## Tl₂Sb₃Te₆ [C2/m]
r2SCAN+rVV10 results
G-modulus: 12 GPa
E-modulus: 31 GPa

## CaMo₂O₄ [Fd-3m]
Meep, on r2SCAN+U with the gap of HSE06 results
extinction ratio of the wire-grid polariser at a wavelength of 248 nm: 7.1 dB
248 nm transmittance as a wire-grid polarizer: 77 %